Computed values

InGaZnO4 in a low-density amorphous state at 5.53 g/cm³, O atom (neighbours Ga at 1.84 Å (which has 3 O), Zn at 1.95 Å (4 O), In at 2.16 Å (6 O); 3.06 Å from the defect) at an O vacancy (charge 0; the missing O was bonded to 1 In, 2 Ga and 1 Zn; nearest metals Ga at 1.7 Å, Zn at 1.8 Å, In at 2.4 Å, Ga at 2.5 Å and Ga at 3.4 Å) / r2SCAN with half a core hole (remark: such values missed their lab check; a learned potential made the glass) / O K-edge NEXAFS onset shift referenced to the same atom without the defect: -0.69 eV / defect-induced shift of the same atom's O K-edge absorption centroid: 0.13 eV